Simulation summary

otherwise H-covered Si(110), band of the Si-H stretch of SiH bonded to three Si (2 modes per cell) at the reacting site after the step SiH2Cl* → SiH* + HCl(g) (at two bonded surface atoms (Si-SiH2Cl and Si-H)), 1.3 nm² cell | DFT-PBEsol (remark: the product may have lower forms) | average interatomic distance in the bonds that stretch: 1.509 Å
(101) surface of α-cristobalite SiO2 with 4.9 Q³ silanols/nm², band of the C-C stretch of CH bonded to two C and Hf (mixed with the bend of CH bonded to two C and Hf; the highest in wavenumber of 3 such; 2 modes per cell) at the reacting site after the step O-H* + Hf(MeCp)2Me(OMe) → O-Hf(MeCp)2(OMe)* + CH4, simulation cell of 1.6 nm² | r2SCAN+rVV10 (remark: the product may have lower forms) | average interatomic distance in the bonds that stretch: 1.415 Å | k_∥ (Cartesian, interatomic, along the bond): 28.6 eV/Å² | share of the assigned vibration in the band: 38 %